Computed values

Within rev-vdW-DF2, the point defect In_Al⁰ in AlIn2ScO6 in R3, #146 (40-atom cell, μi = μi(pure element)) (remark: doubtful: it includes the strain energy of another functional's geometry) is found to have a ΔEf of 4.38 eV.
The point defect V_Ga⁰ (site 1 of 4) in Ga4In4As7Sb in Pm, #6 (32-atom cell, μi = μi(pure element)) was studied in N12 (remark: doubtful: it includes the strain energy of another functional's geometry), where its ΔEf equals 2.39 eV.
A neutral Sn-on-Ge antisite (site 2 of 2) in Sn5Ge2Si3 in Imm2 (30-atom cell, from the pure elements) was studied in r2SCAN+D3(BJ)-ATM (remark: doubtful: it includes the strain energy of another functional's geometry), where its ΔEf equals -0.03 eV.
The point defect V_In⁰ (site 1 of 4) in AlGa3In4P8 in Pm, #6 (32-atom cell, μi = μi(pure element)) was studied in r2SCAN+D3(BJ)-ATM (remark: doubtful), where its ΔEf equals 4.25 eV.